Simulation summary

HfVO$_{4}$ [Pc] | GGA-PBE | D(E) averaged from about 0.4 eV below to about 0.4 eV above E$_{F}$: 0.336 states/eV per atom | DOS spin polarization near E$_{F}$: 98.47 % | highest spin moment of any atom: 0.766 μ_B
rhombohedral Bi [R-3m] | PW91 (remark: doubtful) | D(E) averaged from about 0.4 eV below to about 0.4 eV above E$_{F}$: 0.192 states/eV per atom
Hf2TaGeO8 [Pmm2], at 1.5 GPa | GGA-PBEsol | D(E) averaged from about 0.4 eV below to about 0.4 eV above E$_{F}$: 0.176 states/eV per atom
La$_{2}$YTi$_{3}$O$_{9}$ [P$\bar{3}$m1], at 2 GPa | GGA-PBE | D(E) averaged from about 0.4 eV below to about 0.4 eV above E$_{F}$: 0.417 states/eV per atom